DFT (PBEsol) predicts that TlTaF8 in Amm2 has a lowest photon energy hν with α ≥ 10 μm⁻¹ of 3.950 eV, an optical reflectivity at a wavelength of 589 nm of 9.841 %, an index of refraction n for 589 nm light of 1.914 and an imaginary part of the refractive index at 589 nm of 0.022.
LDA (VWN) gives orthorhombic Fe5CoAl2 in Pbam (on the lattice of Fe5CoGa2) a net magnetic moment μ of 1.6 Bohr magnetons per atom.
OFR2 predicts that rhombohedral W2CoCuAl4 in R-3m (on the lattice of Ti2CoCuAl4) has a DOS within ~0.2 eV of EF of 0.717 states/eV per atom.
SevenNet-l3i5 (machine-learned potential) predicts that triclinic InSbTe4 in P-1 has a bulk modulus K of 27 GPa.
rev-vdW-DF2 gives niobium trisulphide-I (+4.5% shear strain between [100] and [010]) a calculated Eg^dir of 0.518 eV. In the lab, unstrained NbS3 (type II, P21/m) shows a band gap of 0.38 eV (Peierls gap 2Δ of the charge-density-wave state).
DFT (LDA) gives Ir2HgGa in Fm-3m a mean atomic volume of 15 Å^3/atom.
PET-OMAD-S (machine-learned potential) gives Mg4ZnTe5 in R3m a mean atomic volume of 32 Å^3/atom.
optB88-vdW predicts that corundum-type vanadium trioxide (+3.38% shear strain between [0001] and [11-20]) has a DOS within ~0.2 eV of EF of 0.864 states/eV per atom, a spin polarization ratio near the Fermi energy of 63.57 % and a maximum local spin moment of 1.795 μB. In the lab, unstrained V2O3 (R-3c) shows an ordered moment of 1.2 μB (for V).
OFR2 gives hexagonal HfAuZn4 in P6/mmm (-0.8% uniaxial strain along [0001]) a calculated electronic band gap of 0.0 eV.
hybrid DFT (HSE06) gives monoclinic W4CuAgGa2 in Pm a mean atomic volume of 16 Å^3/atom.
DFT (PBEsol) gives cubic RhCoHgAl in F-43m (on the lattice of RhCoZnAl) an elastic stiffness coefficient c44 of 113.7 GPa, a maximum local spin moment of 0.000 μB, a Voigt-Reuss-Hill Poisson ratio ν_VRH of 0.406, a speed of sound (longitudinal, polycrystalline) of 5.865 km/s, a polycrystalline transverse sound velocity of 2.336 km/s and a Debye temperature ΘD from the average sound velocity of 341.4 K.
SevenNet-l3i5 (machine-learned potential) gives rhombohedral samarium oxide bromide in R-3m a lowest Γ-point phonon frequency excluding acoustic modes (imaginary reported as negative) of 61.85 1/cm.